Computed values

Pb3TlAu2 (P-4m2, no. 115)
functional: DFT-r2SCAN
density: 12.07 g/cm³
energy above competing phases: 37 meV/atom
cohesive energy: 2.95 eV/atom
states at Fermi level: 0.47 per eV per atom

Cs2Ni3S4 (Fmmm)
functional: DFT-HSE06
calculated least direct gap: 2.80 eV